{"formula": "MgMn2Pd9", "sg": "P4/mmm", "xc": "r2SCAN meta-GGA", "mean atoms-in-molecules (AIM) basin volume for Mg [Å3]": 5.4, "mean atoms-in-molecules (AIM) basin volume for Mn [Å3]": 10.8, "mean atoms-in-molecules (AIM) basin volume for Pd [Å3]": 17.0}
{"formula": "PtTa₂Ti", "sg": "P4₂/mmc", "xc": "r2SCAN meta-GGA", "mean atoms-in-molecules (AIM) basin volume for Ti [Å3]": 11.1, "mean atoms-in-molecules (AIM) basin volume for Ta [Å3]": 15.9, "mean atoms-in-molecules (AIM) basin volume for Pt [Å3]": 24.2}
{"formula": "Pt₈NiLa₂Ca", "sg": "R3̄m", "xc": "r2SCAN meta-GGA", "mean atoms-in-molecules (AIM) basin volume for Ca [Å3]": 13.6, "mean atoms-in-molecules (AIM) basin volume for La [Å3]": 19.2, "mean atoms-in-molecules (AIM) basin volume for Ni [Å3]": 12.7, "mean atoms-in-molecules (AIM) basin volume for Pt [Å3]": 20.0}
{"formula": "NbPdPt", "sg": "Pmmm", "xc": "r2SCAN meta-GGA", "mean atoms-in-molecules (AIM) basin volume for Nb [Å3]": 12.9, "mean atoms-in-molecules (AIM) basin volume for Pd [Å3]": 15.9, "mean atoms-in-molecules (AIM) basin volume for Pt [Å3]": 18.3}